Simulation summary

KOsONCl5 in P21/m, 189Os Mössbauer parameters by r²SCAN+rVV10 -> quadrupole coupling (Os) -19.63 mm/s, field gradient Vzz (Os) -27.6 ×10²¹ V/m², field gradient's asymmetry (Os) 0.01
Nb2Fe3Ni in P63/mmc by r²SCAN with spin–orbit coupling -> orbital moments (spins along c, Fe) 0.054 μB, orbital moments (spins along a, Fe) 0.048 μB
HfPt2Au in P4/mmm by r²SCAN -> field gradient Vzz (Hf) 8.05 ×10²¹ V/m², quadrupole coupling size (Hf) 656 MHz, highest NQR line (Hf) 140 MHz, field gradient Vzz (Pt) -17.1 ×10²¹ V/m², field gradient's asymmetry (Pt) 0.00
Immm Li2PdO2(001) on Fm-3m PbSe(111) by r²SCAN+rVV10 with HSE06 band edges (remark: this method missed its lab check) -> conduction offset (film less substrate) 1.64 eV